First-principles data

crystal, symmetry, system, method, d_NN(Cd–As) at q = 0 [angstrom], cadmium displacement from the lattice site in the 0 charge state [angstrom], d_NN(Cd–As) at q = -1 [angstrom], cadmium displacement from the lattice site in the -1 charge state [angstrom]
Ga7AlAs8, F-43m, "Cd on Al's site, an ordered alloy", DD-RSH-CAM, 2.57, 0.01, 2.58, 0.02